Formula; Symmetry; System; Functional; Hill-averaged shear modulus GH [GPa]; Young's modulus (Voigt–Reuss–Hill average) [GPa]; Maximum zone-centre vibrational frequency of the computational cell [cm⁻¹]; Poisson's ratio νH in the Hill approximation; Longitudinal sound velocity vl (polycrystalline) [km s⁻¹]; Transverse sound velocity vt of the polycrystalline aggregate [km s⁻¹]
ordered Na0.25Li0.75O; No. 2; P-1 order with 56% unlike pairs; SevenNet-0+D3(BJ) (machine-learned potential); 21.37; 56.70; 943.1; 0.327; 6.130; 3.111